Calculated properties

r²SCAN+rVV10 predicts that an inhibitor layer of pyridine (bound by pyridine → pyridine*) on amorphous HfO2 with 6.7 OH per nm² (1.19 nm² cell, 0.8 molecules per nm²) (remark: one patch of a glass that a learned potential made; this layer may not form) has a mean N-Hf bond length to the surface of 2.51 Å, a mean net Bader charge of the largest adsorbed fragment per molecule of 0.04 e and a μ_cell(inhibited) − μ_cell(uninhibited), positive for the positive end outward of 0.27 e Å.